DFT results

Formula; Space group; Theory; Calculated band gap [eV]
V7Zn; R-3m; r²SCAN; 0.00
PtGeSb; Pbca; HSE06; 0.29
Ag8In8OTe15; C2; HSEsol; 0.72
Sr5P8; C2/m; HSE06; 1.83